At the HISS level, a near-interface Si vacancy, HfO₂/SiO₂ on (001) Si₀.₇₅Ge₀.₂₅ strained to the Si lattice (site 3.1 Å inside Si₀.₇₅Ge₀.₂₅ from interface 4, where the lower (001) face of Si₀.₇₅Ge₀.₂₅ meets SiO₂, with 2 Ge and 2 Si nearest neighbours) (remark: one site in one model; not converged with the cell's size; the same calculation in HSE06 missed its lab check) shows a -1/-2 trap level above the Si₀.₇₅Ge₀.₂₅ valence band edge of 1.04 eV.